Calculated properties

amorphous Ga-Zn oxide (Ga:Zn = 1:2), Zn atom (neighbours O at 1.97, 2.07 and 2.08 Å; nearest metal Ga at 2.85 Å; 3.69 Å from the defect) with the most spin in its sphere at an O vacancy holding one H (charge 0; as H on metal; the missing O was bonded to 1 Ga and 3 Zn; nearest metals Ga at 1.7 Å, Zn at 2.0 Å, Zn at 2.8 Å, Zn at 3.1 Å and Ga at 3.5 Å); r2SCAN (remark: a learned potential made the glass; the structure isn't a minimum in HSE06; it may ionize in a larger cell; this form is never the stable one in HSE06); integrated s spin density within the atom's PAW sphere: 0.148 electrons; p-electron spin moment of the atom within its PAW sphere: 0.060 electrons; d contribution to the atomic spin moment inside the PAW sphere: -0.012 electrons
a-InGaZnO4 (cooling rate 3 K/ps), Ga atom (neighbours O at 1.81, 1.93, 1.99 and 2.32 Å; H at 1.68 Å; nearest metal Zn at 3.10 Å; 1.68 Å from the defect) at an O vacancy holding one H (charge 0; as H on metal; the missing O was bonded to 3 Ga; nearest metals Ga at 1.7 Å, Ga at 1.9 Å, Ga at 2.2 Å, Ga at 3.0 Å and Zn at 3.4 Å); LAK on r2SCAN geometries (remark: a learned potential made the glass; this form is never the stable one in HSE06); integrated s spin density within the atom's PAW sphere: 0.025 electrons; p-electron spin moment of the atom within its PAW sphere: 0.039 electrons; d contribution to the atomic spin moment inside the PAW sphere: 0.008 electrons
a-GaZnO (Ga:Zn = 5:1), Zn atom (neighbours O at 1.90, 1.96, 1.98 and 2.06 Å; nearest metal Zn at 3.00 Å; 2.45 Å from the defect) at an O vacancy with two H 3.8 and 4.0 Å away (charge +1; as unbonded H and H on metal; the missing O was bonded to 3 Ga; the metals nearest to the vacant site are Ga at 1.7 Å, Ga at 2.1 Å, Ga at 2.5 Å, Ga at 3.0 Å and Ga at 3.4 Å); HSE06 on r2SCAN geometries (remark: a learned potential made the glass; this form is never the stable one in HSE06); integrated s spin density within the atom's PAW sphere: -0.003 electrons; p-electron spin moment of the atom within its PAW sphere: -0.002 electrons; d contribution to the atomic spin moment inside the PAW sphere: 0.004 electrons
a-In–Ga–Zn–O with cation ratio In:Ga:Zn = 5:1:6, In atom (neighbours O at 2.09 and 2.14 Å; H at 2.02 Å; nearest metal Zn at 3.24 Å; 1.59 Å from the defect) with the most spin in its sphere at an O vacancy holding one H (charge 0; as H on metal; the missing O was bonded to 2 In and 2 Zn; nearest metals In at 1.6 Å, In at 2.1 Å, Zn at 2.3 Å, Zn at 3.1 Å and Zn at 3.5 Å); LAK on r2SCAN geometries (remark: a learned potential made the glass; it may ionize in a larger cell; this form is never the stable one in HSE06); integrated s spin density within the atom's PAW sphere: 0.232 electrons; p-electron spin moment of the atom within its PAW sphere: 0.091 electrons; d contribution to the atomic spin moment inside the PAW sphere: -0.009 electrons